Relaxed structures from a DFT study of an O vacancy near the interface of orthorhombic HfO2(100) on amorphous SiO2

They can include metastable forms and reference structures, such as a clean host or a free molecule. Learned potentials proposed many of the starting structures, and made any amorphous part.

A periodic cell (Hf50O173Si37, charge -1, net moment 1 μB), relaxed in HSE06:
260
Lattice="11.2608 0 0 0.0512 11.2991 0 0 0 25.829" pbc="T T T"
O 9.628 7.964 0.036
O 11.172 10.206 0.042
O 6.724 1.047 0.142
O 2.852 6.003 0.189
O 4.92 7.627 0.227
O 9.275 1.898 0.294
O 0.32 6.752 0.333
O 7.226 8.819 0.276
O 2.449 10.917 0.39
O 4.852 4.136 0.472
Hf 2.402 1.848 0.945
Hf 1.059 4.926 0.945
Hf 9.042 4.119 0.974
Hf 3.54 9.308 1.129
Hf 11.25 8.56 1.206
Hf 4.598 5.876 1.315
Hf 6.82 10.665 1.269
Hf 10.428 0.603 1.443
Hf 5.88 2.769 1.369
Hf 8.179 7.359 1.441
O 8.771 10.696 1.749
O 4.228 1.566 1.76
O 10.831 3.711 1.849
O 6.525 6.169 1.918
O 1.853 8.401 1.907
O 0.957 1.092 2.449
O 7.67 3.308 2.421
O 1.998 3.411 2.352
O 5.314 10.054 2.403
O 8.826 5.591 2.594
O 9.885 7.893 2.569
O 6.474 0.997 2.712
O 3.273 5.558 2.742
O 4.151 7.887 2.661
O 11.005 10.186 2.678
O 0.732 6.1 2.952
O 7.477 8.664 2.983
O 3.024 10.649 3.008
O 9.773 1.608 3.107
O 5.306 3.896 3.092
Hf 4.603 0.504 3.59
Hf 0.274 2.844 3.596
Hf 2.427 7.273 3.627
Hf 6.97 5.071 3.711
Hf 9.249 9.657 3.718
Hf 7.928 1.803 4.017
Hf 10.267 6.247 4.02
Hf 5.636 8.581 3.98
Hf 1.28 10.84 3.991
Hf 3.471 4.028 4.116
O 3.436 1.931 4.397
O 10.264 4.205 4.507
O 5.839 6.565 4.505
O 1.266 8.751 4.507
O 8.075 11.06 4.531
O 0.52 1.286 5.014
O 9.544 8.063 5.048
O 5.054 10.329 5.024
O 7.292 3.525 5.059
O 1.583 3.57 5.135
O 2.805 5.784 5.166
O 8.43 5.798 5.228
O 10.685 10.333 5.246
O 6.133 1.312 5.281
O 3.932 8.059 5.252
O 0.21 6.502 5.708
O 6.947 8.823 5.686
O 2.472 11.052 5.713
O 9.137 2.007 5.757
Hf 2.341 1.865 6.235
Hf 0.091 8.586 6.244
Hf 9.063 4.054 6.288
Hf 4.589 6.323 6.259
Hf 6.83 10.892 6.275
Hf 10.357 0.633 6.588
Hf 5.718 2.928 6.591
Hf 1.401 5.095 6.648
Hf 8.095 7.413 6.581
Hf 3.641 9.656 6.609
O 6.414 6.25 7.129
O 1.919 8.523 7.131
O 4.136 1.643 7.178
O 10.901 3.964 7.162
O 8.655 10.793 7.162
O 0.851 1.155 7.581
O 9.876 7.936 7.627
O 5.413 10.2 7.641
O 7.582 3.445 7.699
O 3.171 5.652 7.708
O 8.757 5.671 7.825
O 11.015 10.179 7.792
O 6.519 1.144 7.939
O 1.984 3.388 7.916
O 4.263 7.968 7.866
O 0.78 6.242 8.332
O 7.519 8.537 8.34
O 9.743 1.75 8.41
O 5.21 3.957 8.359
O 3.084 10.753 8.385
Hf 9.206 9.71 8.846
Hf 4.74 0.637 8.925
Hf 0.183 2.871 8.911
Hf 6.935 5.198 8.87
Hf 2.506 7.41 8.855
Hf 1.23 10.796 9.117
Hf 10.185 6.402 9.157
Hf 7.893 1.927 9.294
Hf 3.408 4.044 9.324
Hf 5.692 8.673 9.269
O 1.218 8.74 9.648
O 5.682 6.574 9.681
O 10.287 4.338 9.815
O 8.257 11.223 9.95
O 3.526 1.959 9.963
O 0.638 1.226 10.088
O 9.574 8.143 10.215
O 5.16 10.43 10.232
O 2.724 5.827 10.251
O 10.678 10.349 10.326
O 7.272 3.707 10.378
O 8.386 5.955 10.37
O 3.882 8.174 10.533
O 6.167 1.458 10.585
O 1.607 3.54 10.598
O 4.643 4.295 11.021
O 11.272 6.551 10.999
O 6.984 8.922 10.959
O 9.11 2.211 11.125
O 2.267 10.823 11.101
Hf 4.458 6.387 11.416
Hf 0.131 8.646 11.406
Hf 2.176 1.558 11.472
Hf 9.016 4.261 11.456
Hf 9.943 0.42 11.635
Hf 6.722 10.931 11.63
Hf 1.238 5.261 11.824
Hf 8.215 7.535 11.811
Hf 5.9 3.045 12.06
O 6.375 6.333 12.142
O 1.817 8.226 12.288
Hf 3.346 9.475 12.268
O 10.82 3.986 12.491
O 0.287 1.483 12.584
O 8.444 11.059 12.568
O 3.015 5.795 12.806
O 3.469 1.015 12.93
O 9.876 8.162 12.86
O 10.96 10.297 12.899
O 8.773 5.784 12.956
O 5.171 10.362 13.042
O 6.085 1.269 13.086
O 4.619 7.711 13.15
O 1.901 3.279 13.232
O 7.458 3.788 13.192
Si 0.29 2.87 13.381
O 7.29 8.233 13.533
O 4.544 3.417 13.55
Si 6.099 7.199 13.55
Si 4.787 0.518 13.734
O 0.81 5.836 13.753
Si 10.317 9.265 13.983
Si 7.808 5.135 14.106
O 2.737 9.848 14.157
Si 3.17 3.506 14.343
Si 2.287 6.112 14.289
O 6.476 5.979 14.596
O 11.015 2.684 14.846
O 0.324 8.723 14.81
O 2.898 4.876 15.146
Si 1.901 8.913 15.145
O 9.189 9.595 15.1
O 2.547 7.423 15.17
O 4.767 0.682 15.365
O 2.851 2.346 15.436
O 8.69 4.973 15.45
O 0.383 0.299 15.962
Si 11.032 1.768 16.169
Si 4.093 1.826 16.321
O 9.487 7.345 16.422
O 5.026 3.159 16.499
O 9.478 1.57 16.566
Si 9.195 8.934 16.591
Si 9.382 5.761 16.691
O 1.822 9.515 16.672
O 10.776 5.012 17.041
Si 0.585 10.451 17.119
O 0.545 2.628 17.298
O 7.462 3.08 17.262
O 7.771 9.14 17.398
O 10.435 9.656 17.366
Si 6.007 3.588 17.704
O 3.674 1.386 17.831
Si 8.652 2.168 17.811
Si 11.035 3.803 18.099
O 6.064 5.159 18.119
O 8.595 5.562 18.073
O 0.908 11.273 18.48
O 8.014 0.953 18.645
O 9.68 3.09 18.666
Si 7.052 8.901 18.86
O 5.541 2.753 19.002
Si 7.307 5.802 18.975
O 5.437 9.03 19.153
Si 4.24 1.849 19.295
O 0.638 4.302 19.34
O 7.292 7.372 19.267
O 1.244 6.87 19.673
Si 8.409 0.086 19.943
O 7.758 9.938 19.879
Si 0.322 10.909 19.939
O 10.035 11.238 20.016
O 4.705 0.547 20.103
O 0.524 9.331 20.05
O 3.278 2.661 20.332
O 7.441 5.064 20.397
Si 1.139 5.412 20.366
O 3.058 8.692 20.382
Si 1.523 8.201 20.554
Si 4.664 8.764 20.578
O 2.618 5.086 20.885
O 0.975 0.423 21.121
O 7.974 0.9 21.24
O 5.063 4.347 21.175
O 5.164 7.424 21.337
Si 3.551 3.891 21.387
Si 4.676 0.179 21.683
Si 6.558 4.618 21.672
O 0.178 5.498 21.668
O 5.042 9.908 21.662
O 1.048 7.917 22.077
O 7.205 3.263 22.236
O 3.25 0.442 22.327
Si 7.229 1.67 22.41
Si 1.679 0.65 22.541
O 5.741 1.058 22.516
O 6.468 5.764 22.812
Si 0.439 6.606 22.832
Si 5.434 7.013 22.886
O 3.348 3.65 22.976
O 1.369 2.128 23.115
O 4.063 6.675 23.65
O 10.338 6.758 23.677
O 6.143 8.212 23.735
O 1.243 10.875 23.656
O 8.082 1.411 23.76
O 1.604 6.215 23.857
Si 2.487 2.84 24.094
Si 2.807 6.95 24.678
O 3.296 1.739 24.925
O 2.638 8.475 25.166
Si 5.85 8.663 25.244
Si 1.15 11.055 25.245
Si 7.907 1.908 25.264
Si 10.122 6.425 25.27
O 1.845 3.578 25.432
O 10.601 4.777 25.503
O 7.399 3.4 25.62
O 5.19 10.086 25.631
O 0.586 1.222 25.756
O 8.572 5.885 25.816

A periodic cell (Hf50O173Si37, charge -2), relaxed in HSE06:
260
Lattice="11.2608 0 0 0.0512 11.2991 0 0 0 25.829" pbc="T T T"
O 11.181 10.19 0.039
O 6.743 1.01 0.131
O 9.61 7.954 0.06
O 2.837 5.996 0.199
O 4.921 7.604 0.217
O 9.284 1.885 0.288
O 0.308 6.75 0.324
O 7.222 8.794 0.272
O 2.456 10.917 0.388
O 4.85 4.122 0.496
Hf 2.404 1.856 0.945
Hf 1.032 4.914 0.936
Hf 9.016 4.127 0.997
Hf 11.242 8.55 1.219
Hf 3.541 9.32 1.151
Hf 4.592 5.873 1.314
Hf 6.839 10.636 1.28
Hf 10.436 0.601 1.448
Hf 5.886 2.738 1.368
Hf 8.164 7.329 1.477
O 4.231 1.532 1.73
O 8.791 10.692 1.746
O 10.817 3.703 1.84
O 1.853 8.387 1.897
O 6.501 6.137 1.972
O 1.99 3.426 2.31
O 0.971 1.092 2.443
O 7.665 3.297 2.424
O 5.305 10.064 2.397
O 8.844 5.588 2.575
O 9.876 7.895 2.583
O 6.489 0.979 2.698
O 4.155 7.898 2.665
O 11.015 10.184 2.682
O 3.339 5.557 2.79
O 0.737 6.09 2.942
O 7.466 8.709 2.956
O 3.025 10.625 3.001
O 9.78 1.601 3.104
O 5.3 3.767 3.122
Hf 4.609 0.511 3.579
Hf 0.283 2.844 3.588
Hf 2.43 7.262 3.623
Hf 9.254 9.66 3.724
Hf 6.843 5.03 3.806
Hf 7.936 1.804 4.013
Hf 10.256 6.222 4.021
Hf 5.634 8.617 3.991
Hf 1.293 10.841 3.999
Hf 3.501 4.005 4.182
O 3.379 1.888 4.351
O 10.256 4.191 4.499
O 5.912 6.664 4.541
O 1.27 8.742 4.502
O 8.079 11.069 4.532
O 0.52 1.286 5.011
O 9.539 8.054 5.043
O 5.045 10.345 5.032
O 7.316 3.49 5.081
O 1.557 3.582 5.11
O 6.102 1.321 5.248
O 2.797 5.797 5.184
O 8.426 5.782 5.243
O 10.688 10.325 5.245
O 3.939 8.062 5.257
O 0.21 6.49 5.705
O 6.968 8.865 5.691
O 2.459 11.035 5.723
O 9.147 1.994 5.761
Hf 2.366 1.889 6.224
Hf 4.606 6.304 6.219
Hf 0.099 8.57 6.235
Hf 9.06 4.042 6.297
Hf 6.83 10.924 6.277
Hf 5.604 2.958 6.526
Hf 10.375 0.631 6.584
Hf 1.428 5.08 6.644
Hf 8.089 7.42 6.567
Hf 3.644 9.658 6.617
O 6.409 6.274 7.149
O 1.919 8.518 7.131
O 4.134 1.573 7.171
O 10.902 3.959 7.166
O 8.661 10.8 7.163
O 0.862 1.16 7.587
O 9.875 7.944 7.621
O 5.425 10.2 7.644
O 7.617 3.46 7.742
O 3.186 5.664 7.728
O 8.759 5.69 7.828
O 11.024 10.177 7.789
O 6.528 1.142 7.932
O 1.977 3.391 7.934
O 4.26 7.988 7.886
O 5.209 3.96 8.335
O 0.784 6.244 8.33
O 7.525 8.539 8.349
O 9.751 1.739 8.418
O 3.091 10.733 8.403
Hf 2.511 7.413 8.849
Hf 9.209 9.717 8.836
Hf 4.752 0.634 8.918
Hf 0.179 2.871 8.908
Hf 6.947 5.198 8.857
Hf 10.19 6.41 9.146
Hf 1.234 10.805 9.108
Hf 7.889 1.944 9.273
Hf 3.41 4.06 9.31
Hf 5.697 8.672 9.262
O 5.683 6.573 9.692
O 1.224 8.745 9.653
O 10.292 4.346 9.818
O 3.531 1.963 9.956
O 8.263 11.226 9.957
O 0.642 1.229 10.095
O 9.579 8.148 10.215
O 5.171 10.428 10.234
O 2.725 5.835 10.259
O 10.683 10.354 10.322
O 7.264 3.718 10.396
O 8.391 5.961 10.371
O 6.172 1.464 10.581
O 1.611 3.546 10.605
O 3.886 8.178 10.553
O 4.641 4.294 11.019
O 11.277 6.558 11
O 6.989 8.924 10.973
O 9.114 2.222 11.121
O 2.277 10.83 11.106
Hf 4.467 6.389 11.416
Hf 0.135 8.653 11.398
Hf 2.184 1.569 11.461
Hf 9.021 4.267 11.451
Hf 9.942 0.43 11.621
Hf 6.734 10.937 11.619
Hf 1.242 5.266 11.817
Hf 8.22 7.538 11.806
Hf 5.907 3.051 12.048
O 6.383 6.329 12.152
O 1.813 8.239 12.303
Hf 3.352 9.478 12.256
O 10.822 3.993 12.495
O 0.289 1.488 12.585
O 8.451 11.072 12.573
O 3.015 5.801 12.808
O 3.473 1.036 12.933
O 9.88 8.168 12.862
O 10.961 10.308 12.897
O 8.78 5.787 12.96
O 5.17 10.37 13.037
O 6.092 1.277 13.083
O 1.904 3.287 13.234
O 7.463 3.788 13.2
O 4.627 7.708 13.163
Si 0.295 2.875 13.376
O 7.3 8.23 13.543
O 4.553 3.431 13.556
Si 6.108 7.198 13.555
Si 4.792 0.527 13.723
O 0.809 5.843 13.754
Si 10.318 9.277 13.976
Si 7.813 5.135 14.103
O 2.748 9.857 14.16
Si 3.174 3.517 14.338
Si 2.286 6.119 14.286
O 6.486 5.98 14.606
O 11.026 2.692 14.847
O 0.322 8.743 14.817
O 2.897 4.884 15.148
Si 1.904 8.921 15.138
O 9.19 9.602 15.1
O 2.541 7.428 15.173
O 4.774 0.691 15.359
O 2.853 2.357 15.436
O 8.697 4.973 15.452
O 0.386 0.304 15.965
Si 11.037 1.774 16.166
Si 4.097 1.833 16.311
O 9.491 7.348 16.426
O 5.027 3.169 16.499
O 9.481 1.576 16.562
Si 9.197 8.938 16.586
Si 9.385 5.763 16.689
O 1.825 9.518 16.672
O 10.778 5.015 17.048
Si 0.587 10.451 17.116
O 0.544 2.629 17.305
O 7.464 3.086 17.257
O 7.772 9.139 17.399
O 10.434 9.66 17.367
Si 6.01 3.594 17.701
O 3.683 1.388 17.823
Si 8.651 2.17 17.804
Si 11.031 3.804 18.104
O 6.067 5.164 18.12
O 8.598 5.567 18.075
O 0.91 11.269 18.482
O 8.01 0.954 18.635
O 9.675 3.089 18.666
Si 7.049 8.901 18.858
O 5.548 2.756 18.999
Si 7.311 5.805 18.977
O 5.432 9.02 19.15
Si 4.246 1.851 19.288
O 7.296 7.374 19.273
O 0.624 4.301 19.351
O 1.232 6.868 19.677
Si 8.402 0.091 19.936
O 7.746 9.945 19.876
Si 0.316 10.905 19.937
O 0.51 9.325 20.049
O 10.028 11.237 20.004
O 4.714 0.551 20.097
O 3.279 2.664 20.317
O 7.441 5.065 20.398
Si 1.129 5.412 20.375
O 3.047 8.69 20.378
Si 1.512 8.199 20.557
Si 4.654 8.757 20.576
O 2.612 5.085 20.878
O 0.965 0.413 21.123
O 7.972 0.91 21.231
O 5.058 4.351 21.162
O 5.148 7.418 21.338
Si 3.548 3.891 21.379
Si 4.675 0.178 21.677
Si 6.551 4.619 21.67
O 0.172 5.5 21.678
O 5.036 9.906 21.652
O 1.035 7.919 22.078
O 7.193 3.261 22.231
O 3.246 0.441 22.308
Si 7.229 1.669 22.412
Si 1.676 0.646 22.541
O 5.742 1.05 22.512
O 6.46 5.763 22.808
Si 0.428 6.61 22.846
Si 5.419 7.01 22.892
O 3.344 3.644 22.962
O 1.363 2.127 23.096
O 4.052 6.658 23.65
O 10.325 6.766 23.682
O 6.127 8.213 23.728
O 1.249 10.87 23.656
O 8.089 1.413 23.752
O 1.599 6.217 23.858
Si 2.478 2.84 24.085
Si 2.801 6.949 24.691
O 3.291 1.741 24.908
O 2.644 8.475 25.159
Si 5.846 8.651 25.248
Si 1.156 11.046 25.25
Si 7.917 1.891 25.268
Si 10.096 6.425 25.279
O 1.828 3.584 25.405
O 10.572 4.779 25.499
O 7.392 3.377 25.62
O 5.186 10.072 25.636
O 0.592 1.215 25.75
O 8.538 5.884 25.808
